LAK on r2SCAN geometries predicts that an In atom (bonded to 5 O; 3.60 Å from the defect) at an O vacancy holding one H (charge +1; as H on metal; the missing O was bonded to 2 Ga and 1 Zn; nearest metals Zn at 2.0 Å, Ga at 2.5 Å, Ga at 3.3 Å, In at 3.6 Å and In at 3.7 Å) in amorphous InGaZnO4 of low density (4.75 g/cm³) (remark: such values missed their lab check, which had only other elements; a learned potential made the glass; includes a lasting rearrangement of the glass) has a ¹¹⁵In nuclear quadrupole coupling constant (C_Q) of 86 MHz.